Task: estimate the harmonic transition-state theory on RPBE//rev-vdW-DF2 result for the reaction CHCCHCHCCH* → CHCCHCHCC* + H* on Rh(100).
Answer: log₁₀ of the forward rate constant k_f (s⁻¹) at 200 °C 5.9, log₁₀ of the forward rate constant k_f (s⁻¹) at 300 °C 7.2, log₁₀ of the forward rate constant k_f (s⁻¹) at 400 °C 8.2, log10 of the backward rate constant in site⁻¹ s⁻¹ at 300 °C and unit coverages 6.9 and log10 γ at 300 °C, γ = reaction probability per gas-surface collision 0.0

Task: estimate the harmonic transition-state theory on optB88-vdW//rev-vdW-DF2 result for the ligand-elimination step Pt(CH2CHCH2)* + H* → Pt* + CH3CHCH2* on Pt(111) (remark: the same calculation in rev-vdW-DF2 missed its lab check on barriers; the saddle is only one stage's, and another may be higher; DFT didn't follow the whole path).
Answer: log10 of the forward rate coefficient in s⁻¹ per surface site at 200 °C, for unit coverages of the reactants 2.7, log10 of the forward rate coefficient in s⁻¹ per surface site at 300 °C, for unit coverages of the reactants 4.5, log10 of the forward rate coefficient in s⁻¹ per surface site at 400 °C, for unit coverages of the reactants 5.7 and log10 of the backward rate constant in site⁻¹ s⁻¹ at 300 °C and unit coverages 8.9

Task: estimate the harmonic transition-state theory on rev-vdW-DF2 result for Cp–SiI2 bond breaking, cyclo[CH(SiI2)CHCHCHCH]* → (Cp)* + SiI2*, on Mo/Si-terminated tetragonal MoSi2 (110) (remark: this method missed its lab check on barriers).
Answer: log₁₀ of the forward rate constant k_f (s⁻¹) at 200 °C 4.6, log₁₀ of the forward rate constant k_f (s⁻¹) at 300 °C 6.3, log₁₀ of the forward rate constant k_f (s⁻¹) at 400 °C 7.4 and log10 of the backward rate constant in site⁻¹ s⁻¹ at 300 °C and unit coverages 8.3

Task: estimate the harmonic transition-state theory on RPBE//rev-vdW-DF2 result for the reaction Hf(NH2)CpCl2* → HfCp(NH)Cl2* + H* on Hf/N-terminated HfN(100) (remark: the barrier may be too low, as DFT didn't follow the whole path).
Answer: log₁₀ of the forward rate constant k_f (s⁻¹) at 200 °C 4.5, log₁₀ of the forward rate constant k_f (s⁻¹) at 300 °C 6.1, log₁₀ of the forward rate constant k_f (s⁻¹) at 400 °C 7.2 and log10 of the backward rate constant in site⁻¹ s⁻¹ at 300 °C and unit coverages 2.1

Q: What does harmonic transition-state theory on rev-vdW-DF2 give for chlorine transfer from adsorbed SiClF3 to the Si-terminated HfSi(210) surface (b < c < a setting) to form adsorbed SiF3 (remark: this method missed its lab check on barriers)?
A: The log₁₀ of the forward rate constant k_f (s⁻¹) at 200 °C is 10.5, the log₁₀ of the forward rate constant k_f (s⁻¹) at 300 °C is 10.8, the log₁₀ of the forward rate constant k_f (s⁻¹) at 400 °C is 11.0, the log10 of the backward rate constant in site⁻¹ s⁻¹ at 300 °C and unit coverages is -1.9 and the log10 γ at 300 °C, γ = reaction probability per gas-surface collision is -1.7.

Q: What does harmonic transition-state theory on rev-vdW-DF2 give for the reaction Ir(MeCp)(cod)* → Ir(cyclo[CCH2CH2CHCHCH2CH2CH])(MeCp)* + H* on Ir(211) precovered with 7.7 CO per nm² (1.82 nm² cell, cod: 1,5-cyclooctadiene) (remark: this method missed its lab check on clean surfaces' barriers; may be too fast, as any rise to the separated fragments isn't counted)?
A: The log₁₀ of the forward rate constant k_f (s⁻¹) at 200 °C is -0.3, the log₁₀ of the forward rate constant k_f (s⁻¹) at 300 °C is 1.7, the log₁₀ of the forward rate constant k_f (s⁻¹) at 400 °C is 3.0 and the log₁₀ of the reaction probability per gas-surface collision at 300 °C, without blocking by the layer is -5.5.

Q: What does harmonic transition-state theory on optB88-vdW//rev-vdW-DF2 give for the reaction Co(iPr-amd)2* + H* → Co(iPr-amd)* + HiPr-amd* on Si-terminated CoSi2(111) (HiPr-amd: N,N'-diisopropylacetamidine, iPr-amd: N,N'-diisopropylacetamidinate) (remark: the same calculation in rev-vdW-DF2 missed its lab check on barriers; the saddle is only one stage's, and another may be higher; DFT didn't follow the whole path)?
A: The log10 of the forward rate coefficient in s⁻¹ per surface site at 200 °C, for unit coverages of the reactants is -1.6, the log10 of the forward rate coefficient in s⁻¹ per surface site at 300 °C, for unit coverages of the reactants is 0.7, the log10 of the forward rate coefficient in s⁻¹ per surface site at 400 °C, for unit coverages of the reactants is 2.3 and the log10 of the backward rate constant in site⁻¹ s⁻¹ at 300 °C and unit coverages is -19.5.

Q: What does harmonic transition-state theory on rev-vdW-DF2 give for the reaction SiH3N(CH3)2* → SiH2N(CH3)2* + H* on Co/Si-terminated CoSi(100) precovered with 4.3 PF3 per nm² (1.17 nm² cell) (remark: this method missed its lab check on clean surfaces' barriers; an adsorbed state may be short-lived; may be too fast, as any rise to the separated fragments isn't counted)?
A: The log₁₀ of the forward rate constant k_f (s⁻¹) at 200 °C is 10.7, the log₁₀ of the forward rate constant k_f (s⁻¹) at 300 °C is 10.9 and the log₁₀ of the forward rate constant k_f (s⁻¹) at 400 °C is 11.0.